First-principles data

Ca2Fe2Ga2C (space group No. 12) | DFT-PBEsol (remark: doubtful) | conventional unit cell angle β 130.1 degrees
SrCaPb2Te4 (space group No. 74), ordering with Imma symmetry, 62% of pairs unlike | DFT-HSE06 | formation enthalpy -1.16 eV/atom
Ti3NbC2N2 (space group No. 166), external pressure of 12 GPa | DFT-r2SCAN | lattice parameter a 3.021 Å | unit-cell parameter c 29.61 Å | D_calc 6.140 g/cc | mean nearest-neighbour distance 2.118 Å | distance from titanium to the closest atom in its first coordination shell 2.108 Å | maximum first-shell bond length around titanium 2.143 Å
YRu (space group No. 221) | DFT-PBEsol | formation enthalpy -0.22 eV/atom
C2H12B2N2 (space group P21/c) | optB88-vdW | mh* (harmonic average over directions) 2.049 m_0
NbPt7 (space group Fm-3m) | DFT-r2SCAN | mean atomic volume 15.5 Å³ per atom
Ta4ReS10 (space group No. 8), constrained to the Ta4ReSe10 lattice | r2SCAN+rVV10 (remark: doubtful) | net spin moment 0.13 μ_B/atom
V4TaIr5 (space group No. 123) | MACE-MPA-0 (machine-learned potential) (remark: without LO-TO splitting) | maximum zone-center phonon frequency (no LO-TO splitting) 271 1/cm